First-principles data

1. methylated amorphous SiO2 (a model of SiOCH), with 2.8 Si-CH3 and 1.4 OH per nm², carrying the product of O-H* + Mo(NtBu)2(NMe2)2 → O-Mo(NtBu)2(NMe2)* + HNMe2, reaction Mo(NtBu)2(NMe2)* + H2 → MoH(NtBu)2* + HNMe2, 10 Pa gas pressure, 1.45 nm² cell: transition-state theory on HSE06-D3(BJ)//r2SCAN+rVV10 (remark: not checked against measurements; one patch of a glass that a learned potential made; the reference surface relaxed to a lower form; the slab may have a lower form) Arrhenius activation energy of the reaction from the adsorbed state (250 °C) 1.31 eV, log10 of the rate constant of the reaction from the adsorbed state in s⁻¹ (250 °C) -2.1, log10 of the reverse rate constant in s⁻¹ (250 °C) -1.1, Arrhenius activation energy of desorption of the gaseous product (250 °C) 0.93 eV, log10 of the rate constant of desorption of the gaseous product in s⁻¹ (250 °C) 8.6, log10 of the reaction probability per collision (250 °C) -15.1
2. amorphous Si3N4 with 4.3×10¹⁴ cm⁻² NH2 and 4.3×10¹⁴ cm⁻² NH, reaction CH3O3S* + H2 → MeSO3H + H* at a full inhibitor layer of methanesulfonic acid (bound by MeSO3H + NH2* → CH3SO3* + NH3; 3.4 per nm²), 10 Pa gas pressure, 1.16 nm² cell: transition-state theory on rev-vdW-DF2//r2SCAN+rVV10 (remark: r2SCAN+rVV10 missed its lab check on layers' densities and losses; its edge-sharing tetrahedra may be unusually reactive; one patch of a glass that a learned potential made; the slab has a lower form) Arrhenius activation energy of the reaction from the adsorbed state (250 °C) 2.10 eV, log10 of the rate constant of the reaction from the adsorbed state in s⁻¹ (250 °C) -10.6, log10 of the reverse rate constant in s⁻¹ (250 °C) 0.8, Arrhenius activation energy of desorption of the gaseous product (250 °C) 0.49 eV, log10 of the rate constant of desorption of the gaseous product in s⁻¹ (250 °C) 11.3, log10 of the reaction probability per collision (250 °C) -23.4